Within r2SCAN, tetragonal Sn3GaIn4Ba2 (P-4m2, tetragonal) is found to have an unscreened free-carrier plasma energy ħω_p of 4.63 eV, a minimum unscreened plasma energy over polarizations of 1.22 eV, a lowest plasmon frequency of 10.82 eV, an opaque-surface solar absorptance α_sol of 38 %, a VLT (10 nm film) of 17 % and a spectral width of the hyperbolic regime of 0.26 eV.